Q: What does HISS give for Al₂Ca₆O (Fm3̄m)?
A: The calculated E_gap is 0.00 eV.

Q: What does r2SCAN+D3(BJ) give for Na₂CsP (Pmmn) (remark: doubtful: it includes the strain energy of another functional's geometry)?
A: The formation energy per atom is -0.43 eV per atom.

Q: What does PET-OMAD-S (machine-learned potential) give for MoWTa₂N₄ (P3m1) (at 4 GPa)?
A: The average volume per atom is 10.2 Å³/atom.

Q: What does rev-vdW-DF2 give for Bi₃SbTe₆ (R3̄m) (R-3m order with 17% unlike pairs)?
A: The energy difference ΔE with respect to the R3m ordered configuration is -0.052 meV/atom.

Q: What does r2SCAN give for Nb8Ti (I4/mmm) (-3.6% biaxial strain in the (100) plane, other dimensions held)?
A: The average nearest-neighbor distance is 2.772 Å, the shortest Ti–neighbor distance in the first coordination shell is 2.784 Å and the distance from Ti to its farthest first-shell neighbor is 2.784 Å.

Task: estimate the rev-vdW-DF2 result for InSbSeTe₂ (R3m).
Answer: min. optical phonon freq. at Γ (imag. as negative) 39.41 cm⁻¹

Task: estimate the MACE-MPA-0 (machine-learned potential) result for Ni₄PtRu₂Mn (P4/mmm).
Answer: min. optical phonon freq. at Γ (imag. as negative) 104.5 cm⁻¹

Q: What does PET-OMat-S (machine-learned potential) give for CuIrO₄ (I4₁md)?
A: The second-order elastic constant C44 is 47.73 GPa, the νH is 0.357, the longitudinal wave speed cL in a polycrystal is 5.597 km/s, the transverse sound velocity vt of the polycrystalline aggregate is 2.640 km/s and the Debye temperature from elastic constants is 403.1 K.

Task: estimate the PBEsol result for ZrCu (Pm3̄m) (remark: without LO-TO splitting).
Answer: highest optical phonon frequency at Γ 160 cm⁻¹

Q: What does SCAN+rVV10 give for CrCa₃N₃ (Cmcm)?
A: The total magnetic moment per atom is 0.14 Bohr magnetons per atom.

Q: What does PBEsol give for Al₂PtBa (Cmcm)?
A: The density of states within about 0.2 eV of the Fermi energy is 0.603 states/eV per atom.

Q: What does PET-OMat-S (machine-learned potential) give for AuCoBa₂N₂ (Pmmm)?
A: The formation energy per atom is -0.34 eV per atom.

Task: estimate the HSE06 result for SnPt₆Ti (P4/mmm).
Answer: density of states within about 0.2 eV of the Fermi energy 0.211 states/eV per atom, Voigt–Reuss–Hill shear modulus 87.14 GPa, Young's modulus (Voigt–Reuss–Hill average) 233.2 GPa, second-order elastic constant C11 334.3 GPa, second-order elastic constant C12 198.6 GPa and second-order elastic constant C13 192.9 GPa

Task: estimate the MACE-MPA-0 (machine-learned potential) result for Ni₇Pd (P6̄m2).
Answer: average volume per atom 11.5 Å³/atom

Task: estimate the GW (G0W0@PBEsol) result for C₁₈H₁₈Br₂N₂O₂ (P1̄).
Answer: calculated E_gap 5.54 eV

Q: What does r2SCAN give for monoclinic indium tantalate?
A: The shortest Ta–neighbor distance in the first coordination shell is 1.896 Å and the distance from Ta to its farthest first-shell neighbor is 2.130 Å.